Within r2SCAN meta-GGA, WCo2 (C2/m) (at 12 GPa) is found to have a first-shell W bond distance (max.) of 2.745 Å and a dilatation ΔV/V of -3.601 %. Within r2SCAN meta-GGA, WMoRuCu (Pmm2) (at p = 10 GPa) is found to have a first-shell W bond distance (max.) of 2.727 Å and a dilatation ΔV/V of -3.351 %.